DFT results

r²SCAN+rVV10 run on cubic In4SbS8 [F-43m], (100)-oriented surface finished: work function = 5.87 eV
G0W0@r²SCAN run on kesterite Ag2ZnSnTe4 finished: complexity factor of the electrons by G0W0 = 0.9, electron mass by G0W0, in the lightest direction = 0.09 mₑ, electron mass by G0W0, in the heaviest direction = 0.09 mₑ, assured complexity factor of the electrons by G0W0 = 0.9, assured density-of-states mass of the electrons by G0W0 = 0.08 mₑ
r²SCAN run on monoclinic YNi3Si2 [C2/m] finished: volume = 13.9 Å³ per atom
r²SCAN run on orthorhombic PrTl2 [Cmmm] finished: density = 10.54 g/cm³, energy above competing phases = 34 meV/atom, states at Fermi level = 0.55 per eV per atom
r²SCAN run on Fe3Pt13 [Amm2] finished: net moment = 0.95 μB per atom
LDA run on monoclinic Sc3ZrO [Cm], compare: mixture finished: volume in LDA = 17.79 Å³ per atom, formation energy in LDA = -1.336 eV per atom, largest moment on an atom in LDA = 0.00 μB
r²SCAN run on cubic ordered In0.75Ga0.25P [P-43m] finished: electron-phonon coupling λ with 0.05 holes per atom in r2SCAN = 0.184, logarithmic mean energy of the phonons that couple with 0.05 holes per atom in r2SCAN = 16.7 meV, superconducting temperature by anisotropic theory with 0.05 holes per atom in r2SCAN = 0.0 K, superconducting temperature with 0.05 holes per atom in r2SCAN = 0.0 K
time-dependent r²SCAN run on tetragonal ErMn2Si2 [I4/mmm] finished: main peak of electron energy loss by TDDFT = 18.8 eV